When monoclinic Cd4S3Te [C2/c, no. 15] is calculated with PBEsol, the density of states N(E) averaged over approximately EF ± 0.4 eV is 0.249 states/eV per atom.
When hexagonal Nb3Cr intermetallic [P6_3/mmc, no. 194] is calculated with PBEsol, the density of states N(E) averaged over approximately EF ± 0.4 eV is 0.887 states/eV per atom, the Voigt–Reuss–Hill shear modulus is 62.18 GPa, the isotropic Young's modulus in the Voigt–Reuss–Hill (VRH) scheme is 168.5 GPa, the energy difference ΔE with respect to the C2/m phase is 70.44 meV/atom, the νH is 0.355 and the isotropic aggregate VP is 5.766 km s⁻¹.